Relaxed structures from a DFT study of an adatom of Ti on free-standing monolayer WSe2 (2H) under 2% biaxial tension

They can include metastable forms and reference structures, such as a clean host or a free molecule. Learned potentials proposed many of the starting structures, and made any amorphous part.

A slab (Se72TiW36), relaxed in HSE06:
109
Lattice="20.1177 0 0 -10.0589 17.4225 0 0 0 19" pbc="T T F"
Se 3.351 1.936 7.136
Se 6.707 1.934 7.135
Se 10.059 1.934 7.135
Se 13.414 1.936 7.136
Se 0 1.977 7.117
Se 16.765 1.977 7.117
Se -1.676 4.848 7.139
Se 1.686 4.838 7.141
Se 5.032 4.844 7.134
Se 8.383 4.844 7.133
Se 11.733 4.844 7.134
Se 15.079 4.838 7.141
Se -3.355 7.745 7.14
Se 0.003 7.745 7.14
Se 3.357 7.75 7.14
Se 6.709 7.754 7.146
Se 10.056 7.754 7.146
Se 13.408 7.75 7.14
Se -5.033 10.65 7.15
Se -1.676 10.646 7.141
Se 1.681 10.65 7.15
Se -3.354 13.547 7.143
Se 0.001 13.547 7.143
Se -8.359 16.403 7.138
Se -5.026 16.448 7.143
Se 1.673 16.448 7.143
Se 5.006 16.403 7.138
Se -1.676 16.452 7.138
Se 5.038 10.665 7.163
Se 8.383 10.667 7.169
Se 11.727 10.665 7.163
Se -6.714 13.547 7.164
Se 3.362 13.547 7.164
Se 8.383 16.421 7.235
Se 6.784 13.616 7.299
Se 9.981 13.616 7.299
W 0.034 0.053 8.731
W 16.731 0.053 8.731
W 3.355 0.001 8.775
W 6.709 -0.001 8.777
W 10.057 -0.001 8.777
W 13.41 0.001 8.775
W -1.676 2.922 8.778
W 1.686 2.903 8.779
W 5.031 2.906 8.773
W 8.383 2.907 8.771
W 11.734 2.906 8.773
W 15.08 2.903 8.779
W 0.003 5.808 8.778
W 3.359 5.813 8.777
W 6.708 5.808 8.775
W 10.057 5.808 8.775
W 13.406 5.813 8.777
W 16.762 5.808 8.778
W -1.676 8.71 8.779
W 1.678 8.709 8.782
W 5.027 8.711 8.786
W 8.383 8.715 8.792
W 11.738 8.711 8.786
W 15.087 8.709 8.782
W -6.699 11.615 8.8
W -3.349 11.612 8.783
W -0.003 11.612 8.783
W 3.347 11.615 8.8
W 6.705 11.595 8.826
W 10.06 11.595 8.826
W -8.352 14.515 8.836
W -5.023 14.514 8.788
W -1.676 14.518 8.779
W 1.671 14.514 8.788
W 5 14.515 8.836
W 8.383 14.628 9.056
Se 3.368 1.934 10.414
Se 6.709 1.938 10.41
Se 10.056 1.938 10.41
Se 13.397 1.934 10.414
Se 1.687 4.846 10.413
Se 5.034 4.84 10.413
Se 8.383 4.839 10.413
Se 11.731 4.84 10.413
Se 15.078 4.846 10.413
Se -1.676 4.854 10.418
Se -3.353 7.742 10.418
Se 0.001 7.742 10.418
Se 3.353 7.741 10.421
Se 6.704 7.737 10.421
Se 10.061 7.737 10.421
Se 13.412 7.741 10.421
Se -5.019 10.64 10.426
Se -1.676 10.642 10.422
Se 1.666 10.64 10.426
Se 5.011 10.628 10.443
Se 11.754 10.628 10.443
Se -3.344 13.549 10.422
Se -0.008 13.549 10.422
Se -8.398 16.478 10.422
Se -5.029 16.459 10.418
Se -1.676 16.455 10.417
Se 1.676 16.459 10.418
Se 5.045 16.478 10.422
Se 0.002 1.977 10.463
Se 16.763 1.977 10.463
Se 8.383 10.626 10.46
Se -6.669 13.542 10.452
Se 3.316 13.542 10.452
Se 6.614 13.492 10.494
Se 10.151 13.492 10.494
Ti 8.382 17.42 10.72
Se 8.383 15.481 11.883

A slab (Se72TiW36, charge -1, net moment 1 μB), relaxed in r2SCAN+rVV10:
109
Lattice="20.191 0 0 -10.0955 17.4859 0 0 0 19" pbc="T T F"
Se 3.31 1.911 7.533
Se 6.715 1.936 7.473
Se 10.099 1.944 7.484
Se 13.468 1.949 7.536
Se -0.097 2.108 7.536
Se 5.034 4.848 7.474
Se 15.135 4.849 7.546
Se -1.723 4.904 7.539
Se 1.673 4.933 7.469
Se 8.409 4.855 7.483
Se 11.777 4.858 7.506
Se -3.379 7.781 7.513
Se -0.013 7.794 7.495
Se 3.368 7.803 7.471
Se 6.733 7.775 7.486
Se 10.095 7.772 7.507
Se 13.452 7.767 7.518
Se -5.046 10.669 7.513
Se -1.679 10.687 7.489
Se 1.691 10.702 7.481
Se 5.058 10.706 7.493
Se 8.423 10.691 7.538
Se 11.766 10.684 7.547
Se -6.709 13.542 7.54
Se -3.35 13.576 7.494
Se 0.019 13.597 7.481
Se 3.397 13.618 7.52
Se -8.313 16.347 7.531
Se -4.983 16.466 7.466
Se -1.652 16.5 7.47
Se 1.704 16.513 7.491
Se 16.812 1.913 7.634
Se 6.778 13.642 7.61
Se 10.064 13.608 7.637
Se 5.105 16.534 7.608
Se 8.647 16.651 7.996
W 5.036 2.907 9.12
W 8.4 2.905 9.116
W 11.759 2.918 9.148
W 1.63 3.054 9.144
W 6.716 5.823 9.117
W 10.085 5.823 9.138
W 3.37 5.87 9.114
W 8.407 8.726 9.15
W -1.686 8.763 9.144
W 1.684 8.765 9.123
W 5.047 8.753 9.122
W -3.348 11.643 9.143
W 0.008 11.661 9.127
W 3.364 11.657 9.139
W -1.661 14.561 9.122
W 1.683 14.57 9.138
W -6.631 17.369 9.141
W -3.325 17.469 9.112
W 0.008 17.48 9.121
W 13.427 0 9.173
W 0.615 0.349 9.177
W 15.113 2.927 9.215
W 18.409 3.037 9.24
W 13.443 5.833 9.164
W -3.385 5.871 9.181
W -0.002 5.876 9.154
W 11.773 8.728 9.164
W 15.139 8.74 9.159
W -6.703 11.619 9.181
W 6.715 11.631 9.175
W 10.092 11.628 9.217
W 11.838 14.43 9.242
W -5.004 14.545 9.153
W 5.034 14.565 9.218
W 16.758 0.026 9.345
W 8.402 14.506 9.348
Se 3.34 1.926 10.735
Se 6.72 1.935 10.753
Se 10.069 1.936 10.767
Se 13.404 1.948 10.819
Se 8.391 4.844 10.76
Se 5.036 4.851 10.754
Se 11.751 4.856 10.792
Se 15.113 4.892 10.826
Se -1.705 4.987 10.849
Se 1.714 4.961 10.795
Se 10.081 7.749 10.792
Se -3.367 7.811 10.807
Se 0.008 7.816 10.782
Se 3.37 7.796 10.763
Se 6.711 7.752 10.769
Se 13.453 7.768 10.805
Se 8.39 10.636 10.82
Se 11.794 10.643 10.828
Se -5.013 10.664 10.807
Se -1.664 10.696 10.784
Se 1.681 10.691 10.773
Se 5.022 10.659 10.789
Se -6.627 13.516 10.848
Se -3.32 13.584 10.782
Se 0.004 13.595 10.773
Se 3.327 13.578 10.805
Se -4.938 16.489 10.793
Se -1.657 16.505 10.761
Se 1.646 16.505 10.788
Se 16.765 2.006 10.909
Se -0.022 2.255 10.935
Se 6.65 13.488 10.877
Se 10.121 13.52 10.91
Se -8.14 16.339 10.939
Se 4.907 16.502 10.876
Se 7.926 16.24 11.273
Ti 9.958 17.398 11.534

A slab (Se72TiW36, charge -1, net moment 5 μB), relaxed in r2SCAN+rVV10:
109
Lattice="20.191 0 0 -10.0955 17.4859 0 0 0 19" pbc="T T F"
Se 3.375 1.947 7.004
Se 6.732 1.944 7.005
Se 10.096 1.942 6.998
Se 13.46 1.944 7.005
Se 16.818 1.947 7.004
Se -1.684 4.854 7.013
Se 1.685 4.854 7.013
Se 5.051 4.856 7.005
Se 8.415 4.856 6.999
Se 11.778 4.857 6.999
Se 15.141 4.856 7.005
Se -3.365 7.772 7.001
Se 0.001 7.768 7.004
Se 3.366 7.772 7.001
Se 6.731 7.77 6.998
Se 10.096 7.769 6.999
Se 13.461 7.771 6.998
Se -5.046 10.684 7.002
Se -1.682 10.685 7.001
Se 1.683 10.685 7.001
Se 5.048 10.684 7.001
Se 8.415 10.683 7.005
Se 11.777 10.683 7.006
Se -6.733 13.599 7.015
Se -3.367 13.601 7.005
Se 0 13.599 7.001
Se 3.368 13.601 7.004
Se 6.734 13.599 7.014
Se 10.096 13.589 7.003
Se -5.049 16.516 7.015
Se -1.681 16.513 7.002
Se 1.682 16.513 7.001
Se 5.049 16.516 7.014
Se 0.001 1.932 7.055
Se -8.422 16.519 7.056
Se 8.423 16.518 7.055
W 6.738 0.001 8.644
W 10.096 0.002 8.639
W 13.454 0.001 8.644
W 5.051 2.915 8.648
W 8.418 2.915 8.64
W 11.774 2.915 8.64
W 15.141 2.915 8.648
W 3.371 5.833 8.644
W 6.735 5.831 8.64
W 10.096 5.828 8.638
W 13.457 5.831 8.639
W 16.821 5.833 8.644
W -1.681 8.743 8.641
W 1.682 8.743 8.641
W 5.05 8.741 8.639
W 8.413 8.737 8.64
W 11.78 8.737 8.64
W 15.142 8.741 8.639
W 6.729 11.649 8.644
W 13.463 11.649 8.644
W -3.363 11.657 8.641
W 0.001 11.656 8.64
W 3.364 11.657 8.641
W 10.096 11.654 8.648
W -1.682 14.569 8.641
W 1.683 14.569 8.641
W 0 0 8.71
W 3.388 0.032 8.659
W 16.804 0.03 8.659
W 1.723 2.918 8.658
W 18.471 2.917 8.658
W 0.001 5.832 8.65
W 8.43 14.534 8.658
W 11.761 14.535 8.659
W -5.044 14.569 8.651
W 5.045 14.568 8.65
Se 6.741 1.946 10.283
Se 10.096 1.942 10.28
Se 13.451 1.946 10.282
Se 0.001 1.997 10.308
Se 3.388 1.956 10.312
Se 16.804 1.955 10.311
Se -1.691 4.873 10.288
Se 1.692 4.873 10.288
Se 5.057 4.863 10.282
Se 8.416 4.858 10.278
Se 11.776 4.858 10.278
Se 15.136 4.863 10.282
Se -3.367 7.776 10.28
Se 0.001 7.777 10.283
Se 3.368 7.776 10.28
Se 6.731 7.77 10.28
Se 10.096 7.767 10.278
Se 13.461 7.77 10.28
Se -5.043 10.68 10.281
Se -1.68 10.686 10.28
Se 1.682 10.686 10.279
Se 5.045 10.68 10.28
Se 8.412 10.674 10.282
Se 11.78 10.674 10.283
Se -6.721 13.583 10.289
Se -3.359 13.596 10.284
Se 0.001 13.597 10.28
Se 3.36 13.596 10.283
Se 6.721 13.583 10.288
Se 10.095 13.572 10.312
Se -8.365 16.486 10.311
Se -5.029 16.513 10.289
Se -1.676 16.513 10.281
Se 1.678 16.513 10.28
Se 5.029 16.513 10.288
Se 8.366 16.487 10.309
Ti 20.186 0.004 12.002

A slab (Se72TiW36, charge -1, net moment 3 μB), relaxed in r2SCAN+rVV10:
109
Lattice="20.191 0 0 -10.0955 17.4859 0 0 0 19" pbc="T T F"
Se 6.749 1.949 7.38
Se 10.12 1.949 7.402
Se 3.375 1.95 7.398
Se -0.02 2.05 7.44
Se 1.688 4.902 7.396
Se 5.063 4.87 7.38
Se 8.436 4.869 7.395
Se 11.798 4.861 7.43
Se -3.378 7.765 7.439
Se -0.016 7.775 7.41
Se 3.367 7.794 7.383
Se 6.749 7.788 7.402
Se 10.11 7.784 7.43
Se 13.46 7.77 7.446
Se -5.061 10.678 7.44
Se -1.696 10.679 7.41
Se 1.674 10.689 7.398
Se 5.045 10.695 7.409
Se -3.373 13.586 7.413
Se -0.002 13.592 7.398
Se 3.373 13.604 7.438
Se -5.013 16.496 7.395
Se -1.665 16.504 7.382
Se 1.689 16.507 7.409
Se 13.49 1.945 7.463
Se 15.152 4.831 7.474
Se -1.705 4.855 7.468
Se 8.429 10.705 7.464
Se 11.762 10.703 7.476
Se -6.747 13.581 7.47
Se 6.746 13.624 7.532
Se -8.349 16.44 7.459
Se 5.077 16.514 7.532
Se 16.84 1.872 7.575
Se 10.041 13.638 7.573
Se 8.518 16.572 7.845
W 6.766 0.001 9.022
W 5.068 2.927 9.022
W 8.425 2.92 9.028
W 1.714 2.984 9.045
W 6.742 5.835 9.028
W 3.387 5.861 9.023
W 1.679 8.748 9.036
W 5.045 8.743 9.035
W -0.009 11.652 9.043
W -1.68 14.567 9.036
W -6.658 17.481 9.044
W -0.003 17.481 9.035
W 0.341 0.218 9.126
W 11.78 2.918 9.07
W 15.142 2.91 9.147
W -3.371 5.846 9.102
W 10.103 5.832 9.058
W 13.462 5.829 9.09
W 0.007 5.853 9.066
W -5.049 8.743 9.084
W -1.686 8.749 9.062
W 8.418 8.738 9.07
W 11.78 8.739 9.091
W -6.717 11.644 9.105
W 3.347 11.643 9.055
W 6.699 11.617 9.094
W -3.363 11.65 9.063
W 10.091 11.652 9.147
W 5.003 14.545 9.142
W -5.029 14.567 9.068
W 1.661 14.563 9.054
W 3.315 17.477 9.093
W -1.69 2.957 9.15
W -8.385 14.523 9.157
W 8.347 14.49 9.292
W 6.632 17.459 9.293
Se 10.082 1.939 10.682
Se 13.421 1.94 10.742
Se 3.408 1.969 10.672
Se 6.746 1.95 10.661
Se -1.675 4.928 10.746
Se 1.732 4.919 10.685
Se 5.063 4.867 10.662
Se 8.41 4.854 10.677
Se 11.767 4.857 10.713
Se -3.359 7.794 10.726
Se 0.01 7.793 10.696
Se 3.368 7.781 10.675
Se 6.721 7.76 10.683
Se 10.09 7.758 10.714
Se 13.462 7.77 10.729
Se 5.005 10.642 10.705
Se 8.39 10.647 10.742
Se -5.025 10.678 10.728
Se -1.677 10.689 10.699
Se 1.665 10.675 10.686
Se -3.344 13.599 10.696
Se -0.019 13.59 10.686
Se 3.295 13.559 10.725
Se -4.975 16.528 10.685
Se -1.675 16.512 10.674
Se 1.623 16.499 10.704
Se 16.817 1.979 10.833
Se 0.065 2.157 10.811
Se 15.134 4.878 10.752
Se 11.793 10.663 10.753
Se 6.606 13.452 10.806
Se -6.664 13.568 10.754
Se 10.12 13.561 10.839
Se -8.198 16.463 10.807
Se 4.859 16.478 10.805
Se 7.812 16.164 11.26
Ti 9.83 17.327 11.62

A slab (Se72TiW36, charge -2), relaxed in r2SCAN+rVV10:
109
Lattice="20.191 0 0 -10.0955 17.4859 0 0 0 19" pbc="T T F"
Se 6.703 1.927 7.523
Se 10.094 1.941 7.53
Se 5.02 4.842 7.524
Se 8.399 4.85 7.527
Se 11.771 4.855 7.548
Se 1.667 4.957 7.503
Se -0.011 7.807 7.54
Se 3.368 7.812 7.514
Se 6.728 7.772 7.53
Se 10.09 7.767 7.548
Se -1.673 10.691 7.531
Se 1.694 10.71 7.525
Se 5.058 10.71 7.538
Se -3.34 13.573 7.539
Se 0.026 13.598 7.525
Se -4.969 16.451 7.502
Se -1.646 16.496 7.514
Se 1.708 16.511 7.538
Se 3.289 1.899 7.579
Se 13.463 1.945 7.583
Se -0.119 2.144 7.602
Se -1.73 4.935 7.566
Se 15.133 4.853 7.591
Se -3.379 7.79 7.552
Se 13.45 7.766 7.557
Se -5.038 10.665 7.552
Se 8.416 10.688 7.584
Se 11.769 10.679 7.591
Se -6.687 13.52 7.566
Se 3.404 13.623 7.573
Se -8.298 16.311 7.601
Se 16.805 1.917 7.674
Se 6.784 13.647 7.661
Se 10.063 13.595 7.675
Se 5.115 16.537 7.66
Se 8.693 16.676 8.093
W 0.695 0.4 9.233
W 5.014 2.895 9.167
W 8.394 2.899 9.158
W 11.755 2.918 9.191
W 1.64 3.093 9.181
W 6.708 5.819 9.159
W 10.079 5.819 9.178
W 13.437 5.835 9.203
W -3.381 5.885 9.22
W -0.013 5.887 9.195
W 3.356 5.883 9.156
W 8.404 8.721 9.191
W 11.772 8.72 9.203
W 15.138 8.74 9.197
W -1.686 8.771 9.185
W 1.689 8.776 9.166
W 5.045 8.757 9.166
W -6.689 11.616 9.22
W -3.342 11.64 9.184
W 6.709 11.632 9.221
W 0.011 11.664 9.171
W 3.366 11.658 9.185
W -5.003 14.532 9.195
W -1.65 14.56 9.166
W 1.684 14.572 9.185
W -6.596 17.359 9.18
W -3.322 17.451 9.156
W 0.011 17.477 9.166
W 3.332 17.481 9.221
W 15.11 2.926 9.256
W 18.362 3.092 9.278
W 10.089 11.623 9.257
W 11.86 14.357 9.279
W 5.043 14.569 9.269
W 16.756 0.042 9.396
W 8.415 14.491 9.397
Se 3.322 1.918 10.781
Se 6.71 1.926 10.79
Se 10.064 1.935 10.809
Se 5.023 4.848 10.791
Se 8.382 4.839 10.8
Se 11.746 4.856 10.831
Se 1.707 4.978 10.842
Se 6.708 7.749 10.809
Se 10.078 7.745 10.831
Se -3.369 7.82 10.847
Se 0.008 7.827 10.821
Se 3.369 7.804 10.807
Se 13.452 7.767 10.843
Se -5.007 10.659 10.847
Se -1.661 10.698 10.827
Se 1.682 10.696 10.819
Se 5.022 10.661 10.835
Se -3.313 13.579 10.821
Se 0.009 13.595 10.819
Se 3.332 13.581 10.85
Se -4.93 16.475 10.842
Se -1.652 16.502 10.806
Se 1.649 16.505 10.835
Se 13.4 1.948 10.859
Se 15.11 4.899 10.861
Se -1.715 5.016 10.902
Se 8.388 10.631 10.859
Se 11.798 10.637 10.861
Se -6.609 13.492 10.902
Se 6.658 13.491 10.925
Se 4.916 16.507 10.925
Se 16.756 2.021 10.954
Se -0.048 2.295 10.951
Se 10.129 13.502 10.955
Se -8.129 16.296 10.952
Se 7.965 16.258 11.302
Ti 10.012 17.436 11.498

A slab (Se72TiW36, charge -2, net moment 2 μB), relaxed in r2SCAN+rVV10:
109
Lattice="20.191 0 0 -10.0955 17.4859 0 0 0 19" pbc="T T F"
Se 3.322 1.92 7.514
Se 6.724 1.938 7.462
Se 10.108 1.946 7.48
Se 13.481 1.945 7.541
Se -0.078 2.108 7.518
Se -1.717 4.897 7.537
Se 1.677 4.941 7.453
Se 5.041 4.855 7.462
Se 8.418 4.86 7.476
Se 11.786 4.858 7.507
Se -3.379 7.777 7.512
Se -0.015 7.795 7.485
Se 3.369 7.808 7.46
Se 6.739 7.781 7.48
Se 10.101 7.777 7.507
Se 13.455 7.767 7.519
Se -5.051 10.671 7.513
Se -1.684 10.686 7.482
Se 1.686 10.702 7.474
Se 5.054 10.706 7.486
Se 8.424 10.699 7.542
Se -6.715 13.55 7.537
Se -3.355 13.576 7.488
Se 0.015 13.596 7.474
Se 3.392 13.616 7.518
Se -8.32 16.362 7.531
Se -4.984 16.469 7.454
Se -1.652 16.5 7.46
Se 1.704 16.51 7.486
Se 15.143 4.838 7.551
Se 11.763 10.693 7.553
Se 6.771 13.642 7.62
Se 5.106 16.527 7.62
Se 16.827 1.888 7.654
Se 10.049 13.621 7.654
Se 8.637 16.64 8.03
W 5.04 2.911 9.102
W 8.407 2.909 9.106
W 11.768 2.917 9.147
W 1.643 3.064 9.126
W 6.723 5.826 9.106
W 10.091 5.825 9.134
W 0.007 5.878 9.143
W 3.373 5.874 9.098
W 8.41 8.731 9.147
W -1.686 8.764 9.136
W 1.682 8.765 9.112
W 5.045 8.754 9.112
W -3.349 11.643 9.137
W 0.002 11.659 9.118
W 3.359 11.653 9.132
W -5.006 14.553 9.145
W -1.665 14.561 9.112
W 1.676 14.568 9.132
W -6.626 17.381 9.127
W -3.324 17.471 9.099
W 0.008 17.478 9.112
W 0.595 0.355 9.181
W 15.127 2.918 9.224
W 18.44 3.021 9.233
W 13.452 5.832 9.164
W -3.378 5.866 9.178
W 11.777 8.731 9.165
W 15.14 8.741 9.157
W -6.703 11.629 9.18
W 6.703 11.625 9.174
W 10.09 11.637 9.225
W 11.833 14.444 9.239
W 5.022 14.557 9.225
W 3.325 17.479 9.173
W 16.746 0.002 9.378
W 8.377 14.494 9.378
Se 3.345 1.934 10.717
Se 6.722 1.938 10.737
Se 5.039 4.853 10.737
Se 3.369 7.795 10.749
Se -1.662 16.506 10.75
Se 10.071 1.935 10.758
Se 13.41 1.943 10.819
Se 8.394 4.846 10.751
Se 11.757 4.856 10.788
Se 15.124 4.889 10.826
Se -1.69 4.976 10.835
Se 1.722 4.963 10.781
Se -3.362 7.808 10.801
Se 0.009 7.815 10.772
Se 6.711 7.753 10.759
Se 10.084 7.751 10.789
Se 13.458 7.768 10.804
Se 8.386 10.638 10.82
Se 11.797 10.65 10.827
Se -5.014 10.669 10.802
Se -1.666 10.696 10.777
Se 1.675 10.687 10.763
Se 5.012 10.652 10.784
Se -6.63 13.532 10.841
Se -3.324 13.588 10.771
Se -0.003 13.593 10.763
Se 3.311 13.569 10.803
Se -4.941 16.498 10.781
Se 1.636 16.501 10.783
Se 16.793 2.001 10.918
Se 0.012 2.241 10.922
Se 6.625 13.465 10.887
Se 10.127 13.533 10.921
Se -8.151 16.372 10.919
Se 4.881 16.49 10.886
Se 7.86 16.193 11.334
Ti 9.905 17.37 11.547

A slab (Se72TiW36, charge -2, net moment 6 μB), relaxed in r2SCAN+rVV10:
109
Lattice="20.191 0 0 -10.0955 17.4859 0 0 0 19" pbc="T T F"
Se 3.366 1.945 7.034
Se 6.729 1.943 7.02
Se 10.096 1.942 7.015
Se 13.463 1.943 7.02
Se 16.826 1.945 7.034
Se -1.684 4.854 7.025
Se 1.685 4.854 7.024
Se 5.049 4.853 7.018
Se 8.414 4.854 7.011
Se 11.779 4.854 7.011
Se 15.144 4.853 7.018
Se -3.365 7.772 7.01
Se 0 7.768 7.015
Se 3.366 7.772 7.009
Se 6.731 7.769 7.007
Se 10.096 7.768 7.006
Se 13.462 7.769 7.008
Se -5.047 10.686 7.01
Se -1.682 10.687 7.01
Se 1.683 10.687 7.01
Se 5.048 10.686 7.009
Se 8.413 10.683 7.009
Se 11.778 10.683 7.01
Se -6.731 13.601 7.02
Se -3.368 13.605 7.018
Se 0 13.603 7.013
Se 3.369 13.605 7.017
Se 6.731 13.601 7.02
Se 10.096 13.593 7.013
Se -5.056 16.522 7.034
Se -1.684 16.516 7.018
Se 1.685 16.516 7.018
Se 5.056 16.522 7.033
Se 0.001 1.933 7.071
Se -8.426 16.522 7.071
Se 8.426 16.521 7.07
W 6.734 5.829 8.648
W 10.096 5.828 8.646
W 13.459 5.829 8.648
W -5.048 8.742 8.645
W -1.684 8.745 8.647
W 1.684 8.745 8.647
W 5.049 8.742 8.645
W 8.414 8.739 8.643
W 11.778 8.739 8.644
W -6.729 11.652 8.649
W -3.364 11.657 8.648
W 0 11.659 8.647
W 3.365 11.657 8.648
W 6.73 11.652 8.648
W 10.096 11.65 8.649
W 0 0.01 8.72
W 3.374 0.02 8.682
W 6.736 0.004 8.66
W 10.096 0.001 8.653
W 13.456 0.003 8.66
W 16.817 0.019 8.682
W 1.701 2.928 8.677
W 5.055 2.916 8.663
W 8.415 2.914 8.652
W 11.777 2.914 8.652
W 15.138 2.916 8.663
W 18.492 2.928 8.678
W -3.369 5.836 8.653
W 0.001 5.83 8.66
W 3.37 5.836 8.653
W 8.422 14.537 8.663
W 11.769 14.538 8.664
W -5.049 14.57 8.661
W -1.681 14.571 8.652
W 1.682 14.571 8.652
W 5.05 14.57 8.661
Se 6.74 1.946 10.297
Se 10.096 1.944 10.29
Se 13.452 1.946 10.297
Se 3.38 1.958 10.321
Se 16.812 1.957 10.321
Se -1.693 4.884 10.302
Se 1.694 4.884 10.302
Se 5.055 4.866 10.291
Se 8.416 4.859 10.285
Se 11.776 4.859 10.286
Se 15.137 4.865 10.291
Se -3.367 7.78 10.286
Se 0 7.779 10.287
Se 3.368 7.78 10.286
Se 6.732 7.772 10.282
Se 10.096 7.77 10.281
Se 13.46 7.772 10.283
Se -5.046 10.682 10.284
Se -1.681 10.687 10.284
Se 1.682 10.687 10.284
Se 5.047 10.682 10.284
Se 8.413 10.676 10.284
Se 11.779 10.676 10.284
Se -6.723 13.581 10.296
Se -3.361 13.596 10.29
Se 0.001 13.598 10.288
Se 3.362 13.596 10.289
Se 6.724 13.581 10.296
Se 10.096 13.574 10.31
Se -8.383 16.476 10.328
Se -5.032 16.513 10.303
Se -1.677 16.512 10.292
Se 1.678 16.512 10.292
Se 5.032 16.512 10.303
Se 8.384 16.475 10.327
Se 0.001 2.044 10.371
Ti -0.005 0.025 11.994

A slab (Se72TiW36, charge +1, net moment 1 μB), relaxed in HSE06:
109
Lattice="20.1177 0 0 -10.0589 17.4225 0 0 0 19" pbc="T T F"
Se 3.351 1.934 7.124
Se 6.706 1.932 7.118
Se 10.059 1.932 7.118
Se 13.415 1.934 7.125
Se 0.008 1.952 7.116
Se 16.758 1.95 7.117
Se -1.676 4.839 7.123
Se 1.686 4.835 7.12
Se 5.033 4.839 7.113
Se 8.383 4.838 7.112
Se 11.733 4.839 7.114
Se 15.079 4.834 7.121
Se -3.356 7.743 7.116
Se 0.003 7.743 7.116
Se 3.357 7.747 7.114
Se 6.709 7.746 7.119
Se 10.057 7.746 7.119
Se 13.408 7.747 7.115
Se -1.676 10.649 7.118
Se -5.036 10.653 7.125
Se 1.683 10.653 7.124
Se 5.038 10.66 7.136
Se 8.383 10.655 7.138
Se 11.727 10.66 7.136
Se -6.725 13.557 7.145
Se -3.358 13.554 7.125
Se 0.005 13.554 7.125
Se 3.373 13.557 7.145
Se -8.392 16.431 7.14
Se 5.04 16.432 7.14
Se -5.036 16.452 7.13
Se -1.676 16.454 7.123
Se 1.683 16.452 7.13
Se 8.383 16.415 7.191
Se 6.783 13.604 7.262
Se 9.982 13.604 7.263
W 16.794 0.04 8.742
W 20.089 0.042 8.741
W 3.345 0.003 8.768
W 6.705 0 8.763
W 10.06 0 8.763
W 13.42 0.002 8.768
W -1.676 2.909 8.768
W 1.689 2.907 8.768
W 5.032 2.905 8.758
W 8.383 2.905 8.754
W 11.733 2.905 8.758
W 15.077 2.906 8.769
W 0.004 5.807 8.758
W 3.36 5.811 8.755
W 6.708 5.805 8.753
W 10.057 5.805 8.754
W 13.405 5.811 8.756
W 16.761 5.807 8.758
W -1.676 8.71 8.754
W 1.68 8.71 8.756
W 5.029 8.708 8.76
W 8.383 8.708 8.765
W 11.736 8.708 8.76
W 15.086 8.71 8.757
W -6.705 11.616 8.775
W -3.352 11.614 8.76
W -0.001 11.614 8.76
W 3.352 11.616 8.775
W 6.711 11.588 8.798
W 10.054 11.588 8.798
W -8.377 14.515 8.819
W -5.032 14.518 8.771
W -1.676 14.52 8.762
W 1.679 14.518 8.771
W 5.024 14.515 8.819
W 8.382 14.613 9.007
Se 3.372 1.938 10.404
Se 6.71 1.938 10.397
Se 10.055 1.938 10.397
Se 13.394 1.937 10.405
Se 5.035 4.842 10.395
Se 8.383 4.838 10.394
Se 11.73 4.842 10.396
Se -1.676 4.857 10.4
Se 1.69 4.856 10.397
Se 15.076 4.856 10.398
Se -3.354 7.746 10.394
Se 0.001 7.746 10.394
Se 3.354 7.743 10.397
Se 6.705 7.734 10.398
Se 10.06 7.734 10.398
Se 13.411 7.743 10.398
Se -5.023 10.641 10.402
Se -1.676 10.643 10.398
Se 1.67 10.641 10.402
Se 5.014 10.624 10.417
Se 8.382 10.615 10.436
Se 11.751 10.624 10.417
Se -6.681 13.543 10.432
Se -3.348 13.549 10.403
Se -0.005 13.549 10.403
Se 3.329 13.543 10.431
Se -8.412 16.474 10.409
Se -5.032 16.458 10.406
Se -1.676 16.455 10.402
Se 1.679 16.458 10.407
Se 5.059 16.473 10.409
Se 0.008 1.993 10.452
Se 16.758 1.992 10.453
Se 6.631 13.479 10.469
Se 10.134 13.48 10.469
Ti 18.444 0.07 10.863
Se 8.38 15.496 11.888
